{"compound": "tetragonal Hf₀.₅Zr₀.₅O₂ in P42/nmc with Al at 12.5% and Ge at 6.25% of the cation sites and O vacancies at 3.12% of the O sites for charge neutrality", "system": "stress-free, one quasi-random Hf13Zr13Al4Ge2O62 cell", "method": "DFT-PBEsol", "remark": "the same calculation in r2SCAN+rVV10 missed its lab check; the polar phase is strongly distorted; the tetragonal cell is distorted, and is tetragonal only on average", "energy relative to the polar orthorhombic Pca2_1 phase [meV per formula unit]": -78.6}
{"compound": "m-phase ZrO₂ (P21/c), Sn dopant at 6.25% of cation sites, non-charge-compensated O vacancies at 1.56% of O sites", "system": "stress-free, one quasi-random Zr30Sn2O63 cell", "method": "DFT (LDA)", "remark": "not checked against measurements", "energy relative to the polar orthorhombic Pca2_1 phase [meV per formula unit]": -27.6}
{"compound": "Ba-doped monoclinic ZrO₂ (P21/c) with Ba on 3.12% of cation sites and charge-compensating vacancies on 1.56% of O sites", "system": "stress-free, one quasi-random Zr31BaO63 cell", "method": "DFT-PBEsol", "remark": "not checked against measurements", "energy relative to the polar orthorhombic Pca2_1 phase [meV per formula unit]": -37.0}
{"compound": "antipolar Pbca polymorph of ZrO₂ co-substituted with yttrium (6.25% of metal sites) and gadolinium (6.25% of metal sites) and compensated by oxygen vacancies (3.12% of oxygen sites)", "system": "stress-free, one quasi-random Zr28Y2Gd2O62 cell", "method": "DFT-PBEsol", "remark": "not checked against measurements; a more distorted form of the stress-free polar phase is lower", "energy relative to the polar orthorhombic Pca2_1 phase [meV per formula unit]": -14.9}
{"compound": "Er-doped monoclinic Hf₀.₅Zr₀.₅O₂ (P21/c) with Er on 18.8% of cation sites and charge-compensating vacancies on 4.69% of O sites", "system": "stress-free, one quasi-random Hf13Zr13Er6O61 cell", "method": "DFT-r2SCAN", "remark": "not checked against measurements; the polar phase is strongly distorted; a more distorted form of the stress-free polar phase is lower", "energy relative to the polar orthorhombic Pca2_1 phase [meV per formula unit]": -26.4}
{"compound": "orthorhombic antipolar ZrO₂ (space group No. 61, Pbca) containing cadmium on 6.25% of its cation sites and charge-balancing oxygen vacancies on 3.12% of its O sites", "system": "stress-free, one quasi-random Zr30Cd2O62 cell", "method": "DFT-r2SCAN", "remark": "not checked against measurements", "energy relative to the polar orthorhombic Pca2_1 phase [meV per formula unit]": -12.6}
{"compound": "non-polar orthorhombic (Pbcn) HfO2 with Zr on 75% of the cation sites, with the dopants filling adjacent cation planes in turn, normal to the polar phase's b axis", "system": "stress-free, Zr24Hf8O64 cell", "method": "DFT-PBEsol", "remark": "not checked against measurements", "energy relative to the polar orthorhombic Pca2_1 phase [meV per formula unit]": 96.3}
{"compound": "tetragonal Hf₀.₅Zr₀.₅O₂ in P42/nmc with La at 12.5% and Ce at 6.25% of the cation sites and O vacancies at 3.12% of the O sites for charge neutrality", "system": "stress-free, one quasi-random Hf13Zr13La4Ce2O62 cell", "method": "DFT-PBEsol", "remark": "the same calculation in r2SCAN+rVV10 missed its lab check; the polar phase is strongly distorted; the tetragonal cell is distorted, and is tetragonal only on average", "energy relative to the polar orthorhombic Pca2_1 phase [meV per formula unit]": -13.3}
{"compound": "P42/nmc tetragonal HfO₂ containing 3.12% lutetium and 3.12% tantalum on the metal sites", "system": "stress-free, one quasi-random Hf30LuTaO64 cell", "method": "DFT-r2SCAN", "remark": "the same calculation in r2SCAN+rVV10 missed its lab check; the tetragonal cell has distorted in this method", "energy relative to the polar orthorhombic Pca2_1 phase [meV per formula unit]": 74.1}
{"compound": "Gd,Sc-codoped m-ZrO₂ (P21/c), 6.25% Gd and 6.25% Sc per cation site, compensating V_O on 3.12% of O sites", "system": "stress-free, one quasi-random Zr28Gd2Sc2O62 cell", "method": "HSE06 on r²SCAN+rVV10 geometries", "remark": "not checked against measurements; a more distorted form of the stress-free polar phase is lower", "energy relative to the polar orthorhombic Pca2_1 phase [meV per formula unit]": -51.4}
{"compound": "monoclinic (P21/c) Hf0.5Zr0.5O2 with Gd on 12.5% of the cation sites, Ge on 6.25% of the cation sites and compensating vacancies on 3.12% of the O sites", "system": "stress-free, one quasi-random Hf13Zr13Gd4Ge2O62 cell", "method": "DFT-r2SCAN", "remark": "not checked against measurements", "energy relative to the polar orthorhombic Pca2_1 phase [meV per formula unit]": -19.7}
{"compound": "Sn-doped monoclinic HfO₂ (P21/c) with 6.25% of cation sites substituted", "system": "stress-free, one quasi-random Hf30Sn2O64 cell", "method": "DFT-PBEsol", "remark": "not checked against measurements", "energy relative to the polar orthorhombic Pca2_1 phase [meV per formula unit]": -55.5}
{"compound": "monoclinic (P21/c) Hf0.5Zr0.5O2 with Sb on 18.8% of the cation sites and compensating vacancies on 4.69% of the O sites", "system": "stress-free, one quasi-random Hf13Zr13Sb6O61 cell", "method": "HSE06 on r²SCAN+rVV10 geometries", "remark": "not checked against measurements", "energy relative to the polar orthorhombic Pca2_1 phase [meV per formula unit]": -23.3}
{"compound": "tetragonal ZrO₂ in P42/nmc with La at 6.25% and Ti at 3.12% of the cation sites and O vacancies at 1.56% of the O sites for charge neutrality", "system": "stress-free, one quasi-random Zr29La2TiO63 cell", "method": "HSE06 on r²SCAN+rVV10 geometries", "remark": "the same calculation in r2SCAN+rVV10 missed its lab check", "energy relative to the polar orthorhombic Pca2_1 phase [meV per formula unit]": -11.1}
{"compound": "P42/nmc tetragonal Hf₀.₅Zr₀.₅O₂ containing 12.5% scandium and 12.5% niobium on the metal sites", "system": "stress-free, one quasi-random Hf12Zr12Sc4Nb4O64 cell", "method": "DFT-r2SCAN", "remark": "the same calculation in r2SCAN+rVV10 missed its lab check", "energy relative to the polar orthorhombic Pca2_1 phase [meV per formula unit]": 40.6}
{"compound": "12.5 cat.% Ta-doped tetragonal HfO₂ (P42/nmc) with compensating vacancies on 3.12% of cation sites", "system": "stress-free, one quasi-random Hf27Ta4O64 cell", "method": "DFT (LDA)", "remark": "the same calculation in r2SCAN+rVV10 missed its lab check; the tetragonal cell is distorted, and is tetragonal only on average", "energy relative to the polar orthorhombic Pca2_1 phase [meV per formula unit]": 43.2}
{"compound": "antipolar orthorhombic (Pbca) Hf0.5Zr0.5O2 with Sc on 18.8% of the cation sites and compensating vacancies on 4.69% of the O sites", "system": "stress-free, one quasi-random Hf13Zr13Sc6O61 cell", "method": "r²SCAN+rVV10", "remark": "not checked against measurements; the polar phase is strongly distorted; a more distorted form of the stress-free polar phase is lower", "energy relative to the polar orthorhombic Pca2_1 phase [meV per formula unit]": -8.8}
{"compound": "non-polar orthorhombic (Pbcn) Hf0.75Zr0.25O2 with uncompensated vacancies on 1.56% of the O sites", "system": "stress-free, one quasi-random Hf24Zr8O63 cell", "method": "DFT-r2SCAN", "remark": "not checked against measurements", "energy relative to the polar orthorhombic Pca2_1 phase [meV per formula unit]": 53.1}
{"compound": "antipolar Pbca polymorph of Hf₀.₅Zr₀.₅O₂ co-substituted with aluminum (6.25% of metal sites) and silicon (3.12% of metal sites) and compensated by oxygen vacancies (1.56% of oxygen sites)", "system": "stress-free, one quasi-random Zr15Hf14Al2SiO63 cell", "method": "DFT-PBEsol", "remark": "not checked against measurements; the polar phase is strongly distorted", "energy relative to the polar orthorhombic Pca2_1 phase [meV per formula unit]": 12.8}
{"compound": "ZrO₂ in the orthorhombic Pbcn structure with 25% Sn substitution on the cation sublattice", "system": "stress-free, one quasi-random Zr24Sn8O64 cell", "method": "DFT-r2SCAN", "remark": "not checked against measurements", "energy relative to the polar orthorhombic Pca2_1 phase [meV per formula unit]": -17.5}
{"compound": "P42/nmc tetragonal HfO₂ containing 6.25% lanthanum and 3.12% molybdenum on the metal sites", "system": "stress-free, one quasi-random Hf29La2MoO64 cell", "method": "DFT-r2SCAN", "remark": "the same calculation in r2SCAN+rVV10 missed its lab check; the tetragonal cell is distorted, and is tetragonal only on average", "energy relative to the polar orthorhombic Pca2_1 phase [meV per formula unit]": 28.7}
{"compound": "antipolar orthorhombic (Pbca) HfO2 with La on 6.25% of the cation sites and F on 3.12% of the anion sites", "system": "stress-free, one quasi-random Hf30La2O62F2 cell", "method": "DFT-PBEsol", "remark": "not checked against measurements", "energy relative to the polar orthorhombic Pca2_1 phase [meV per formula unit]": -10.1}
{"compound": "antipolar o-phase of Hf₀.₅Zr₀.₅O₂ with space group P 2_1/b 2_1/c 2_1/a (Pbca)", "system": "stress-free, one quasi-random Hf16Zr16O64 cell", "method": "HSE06 on r²SCAN+rVV10 geometries", "remark": "not checked against measurements", "energy relative to the polar orthorhombic Pca2_1 phase [meV per formula unit]": -10.5}
{"compound": "tetragonal (P42/nmc) Hf₀.₅Zr₀.₅O₂:Y,F with Y at a cation-site fraction of 6.25% and F at an anion-site fraction of 3.12%", "system": "stress-free, one quasi-random Hf15Zr15Y2O62F2 cell", "method": "HSE06 on r²SCAN+rVV10 geometries", "remark": "the same calculation in r2SCAN+rVV10 missed its lab check", "energy relative to the polar orthorhombic Pca2_1 phase [meV per formula unit]": 49.6}